Simulation summary

At the r2SCAN level, La/V co-doped tetragonal HfO2 (P42/nmc) with 6.25% La and 6.25% V on the cation sites (stress-free, one quasi-random Hf28La2V2O64 cell) (remark: the same calculation in r2SCAN+rVV10 missed its lab check; the tetragonal cell is distorted, and is tetragonal only on average) shows an energy relative to the polar Pca21 phase of -19.0 meV per formula unit.
According to PBEsol, Y/V co-doped tetragonal ZrO2 (P42/nmc) with 9.38% Y and 9.38% V on the cation sites (stress-free, one quasi-random Zr26Y3V3O64 cell) (remark: the same calculation in r2SCAN+rVV10 missed its lab check; the polar phase is strongly distorted) has an energy relative to the polar Pca21 phase of -39.2 meV per formula unit.
At the r2SCAN level, non-polar orthorhombic (Pbcn) ZrO2 with Ba on 6.25% of the cation sites and Ta on 12.5% of the cation sites (stress-free, one quasi-random Zr26Ta4Ba2O64 cell) (remark: not checked against measurements) shows an energy relative to the polar Pca21 phase of -14.6 meV per formula unit.
According to HSE06 on r2SCAN+rVV10 geometries, Sc/W co-doped tetragonal Hf0.5Zr0.5O2 (P42/nmc) with 6.25% Sc and 3.12% W on the cation sites (stress-free, one quasi-random Zr15Hf14Sc2WO64 cell) (remark: the same calculation in r2SCAN+rVV10 missed its lab check) has an energy relative to the polar Pca21 phase of 43.7 meV per formula unit.